Calculations on Mn4NiPt3 in I4/mmm with DFT-r2SCAN (remark: the crystal is unstable) yield an energy released on F2 uptake of 8.36 eV per molecule.